Calculated properties

1. missing oxygen atom in amorphous In-Ga-Zn oxide with In, Ga and Zn in the atomic ratio 2:1:2, 161-atom model no. 2: HSE06 + transition-state theory with r2SCAN prefactors (remark: a learned potential made the glass; not checked against measurements) log10 of the defect's diffusivity in cm²/s (at 100 °C, Fermi level at the conduction band minimum, with trapping at charge 0) -19.8, log10 of the defect's diffusivity in cm²/s (at 200 °C, Fermi level at the conduction band minimum, with trapping at charge 0) -15.9, log10 of the defect's diffusivity in cm²/s (at 300 °C, Fermi level at the conduction band minimum, with trapping at charge 0) -13.3, log10 of the defect's diffusivity in cm²/s (at 400 °C, Fermi level at the conduction band minimum, with trapping at charge 0) -11.6
2. Nb₅Ge₃B in P6₃/mcm, no. 193, after r2SCAN structural relaxation: r2SCAN + spin-orbit coupling + Boltzmann transport with a constant mean free path (remark: the same calculation in r2SCAN missed its lab check) apparent carrier density from the size of the mean Hall coefficient at 295 K 22.4 ×10²² cm⁻³, Hall mobility at 295 K per nm of mean free path 0.167 cm²/(V s)
3. the reaction Ru(CH2CHCHCH2)(PhEt)* → Ru(PhEt)* + CH2CHCHCH2* on Ru(0001), PhEt: ethylbenzene: r2SCAN+rVV10//rev-vdW-DF2 (remark: the same calculation in rev-vdW-DF2 missed its lab check; DFT didn't follow the whole path) activation barrier from the adsorbed reactant 0.46 eV, energy of the transition state relative to the gas-phase reactant -3.45 eV
4. orthorhombic Hf0.5Zr0.5O2(100) on amorphous SiO2, O atom (bonded to 2 Si at 1.62 to 1.63 Å with an angle of 143°; 5.2 Å from the defect's centre; 4.5 Å into the amorphous SiO2 from the interface) at an O vacancy (charge 0; 4.6 Å into the amorphous SiO2 from the interface) in a stack: HSE06 ΔSCF (remark: atoms' shifts narrowly missed their lab check; one small model of the interface; the alloy is an ordered stand-in) core-level O 1s binding-energy shift (relative to the same atom without the defect) -0.03 eV
5. O vacancy decorated with H and F near the interface of amorphous Al₂O₃ on amorphous InGaZn₄O₇, 0.2 Å into the a-Al₂O₃ from interface 1: DFT (r2SCAN) (remark: one site in one model; this method missed its lab check) O-H bond length (charge state +2) 0.986 Å, harmonic O-H stretch wavenumber (charge state +2) 3310 cm-1, anharmonic O-H stretch wavenumber (charge state +2) 2995 cm-1, harmonic O-D stretch wavenumber (charge state +2) 2410 cm-1, anharmonic O-D stretch wavenumber (charge state +2) 2245 cm-1
6. atomic O adsorbed on Pt(111), with a quarter layer of O in fcc hollows (2×2), coverage 0.94 per nm²: vdW-DF2 (remark: not checked against measurements) adsorption energy (negative if bound) -3.57 eV, adsorption energy (against half a free O2 molecule) -0.87 eV
7. product complex of the gas-phase ligand exchange TiCpCl3 + Al(CH3)3 → Ti(CH3)CpCl2 + Al(CH3)2Cl, multiplicity: singlet: ωB97X-D3(BJ) entropy at 298 K and 1 bar relative to the separated reactants -206.2 J/(mol K), Cl-Al distance (additional bond between the two reactants) 2.28 Å, Cl-Al Mayer bond order (additional bond between the two reactants) 0.59, total Hirshfeld charge on the first reactant's atoms 0.08 e
8. the reaction CH3N* → CH2N* + H* on Al/Ni-terminated NiAl(110): harmonic transition-state theory on RPBE//rev-vdW-DF2 log10 of the forward rate constant in s⁻¹ (200 °C) 2.3, log10 of the forward rate constant in s⁻¹ (300 °C) 4.2, log10 of the forward rate constant in s⁻¹ (400 °C) 5.5, log10 of the backward rate constant in s⁻¹ (300 °C, per site at unit coverages) 8.0
9. amorphous SiO2 with 4.1 OH per nm², reaction Ru(C6H6)(chd) → Ru(C6H6)* + chd (with further changes of bonds; Ru(C6H6)(chd) = (benzene)(1,3-cyclohexadiene)ruthenium), 1.45 nm² cell: HSE06-D3(BJ)//r2SCAN+rVV10 (remark: not checked against measurements; one patch of a glass that a learned potential made; the slab has a lower form) reaction energy (from the separated reactants to the separated products, with the surface annealed) 1.11 eV
10. amorphous ternary oxide containing indium and gallium in a mole ratio of 2 to 1, In atom (neighbours O at 2.07, 2.10, 2.12, 2.26 and 2.36 Å; H at 1.87 Å; nearest metal Ga at 3.04 Å; 1.87 Å from the defect) at interstitial H (charge -1; as H on metal; nearest metals In at 1.9 Å, In at 2.0 Å, In at 2.4 Å, Ga at 2.7 Å and Ga at 3.2 Å): r2SCAN ΔSCF (remark: not checked against measurements; a learned potential made the glass; usually not the lowest form at this charge; without the cell's charged background, about 0.2 eV higher per unit of positive charge) core-level In 3d binding-energy shift (relative to its element's mean in the defect-free film) -0.36 eV
11. gaseous Sr(thd)2, thd: 2,2,6,6-tetramethyl-3,5-heptanedionato: PBE0-D3(BJ) Sr-O distance (centre to ligand) 2.367 Å, intrinsic atomic orbital charge on the central Sr 1.85 e, Bader charge on the central Sr 1.71 e
12. amorphous Al2O3 with 7.2 OH per nm², reaction O-[C2H6ClSi]* + MoO2Cl2 → O-MoOCl2(O[C2H6ClSi])* at a full inhibitor layer of dichlorodimethylsilane (bound by SiMe2Cl2 + H* → SiC2H6Cl* + HCl; 3.6 per nm²), less one molecule per cell,, 1.11 nm² cell: rev-vdW-DF2//r2SCAN+rVV10 (remark: not checked against measurements; one patch of a glass that a learned potential made; the slab has a lower form) transition-state energy (relative to the separated reactants) 0.36 eV, activation barrier (from the adsorbed state) 0.90 eV, reaction energy (from the separated reactants to the adsorbed products) -0.88 eV
13. the gas-phase reaction SiI3OCH3 → SiIOCH3 + I2: transition-state theory on ωB97M-V//PBE0-D3(BJ) with Lindemann falloff (remark: this method missed its lab check on main-group rates; the program warned about an electronic state) log10 of the rate constant in s⁻¹ (300 °C, in 100 Pa of N2) -14.6
14. bare tungsten(110), reaction [C6H4N3]H* + HfCp(NMe2)3 → [C6H4N3]Hf(C5H5)(NMe2)2* + HNMe2 (HfCp(NMe2)3 = (cyclopentadienyl)tris(dimethylamido)hafnium) at a full inhibitor layer of benzotriazole (bound by benzotriazole → C6H5N3*; 2.0 per nm²), surface cell area 1.48 nm², p = 10 Pa: transition-state theory on optB88-vdW//r2SCAN+rVV10 (remark: not checked against measurements; a spectator ligand has slipped on or left its metal; from a constrained structure, not a true saddle; with estimated vibrations) Arrhenius activation energy of the reaction from the adsorbed state (250 °C) 1.13 eV, log10 of the rate constant of the reaction from the adsorbed state in s⁻¹ (250 °C) -2.7, log10 of the reaction probability per collision (250 °C) -10.0
15. GaAs in F-43m, no. 216, substitutional Sb on the As site at the (111) intrinsic stacking fault, net charge 0 e: r2SCAN (VASP) (remark: not checked against measurements; no larger than its uncertainty) change in the fault energy per 1% of sites (of the As sites, estimated for a dilute random solution) -0.1 mJ/m²
16. CH₂CH(CH₂)O* + O* → CH₂CH(CH)O* + OH* on Mo(111): optB88-vdW//rev-vdW-DF2 (remark: the same calculation in rev-vdW-DF2 missed its lab check) activation barrier from the separately adsorbed reactants 1.34 eV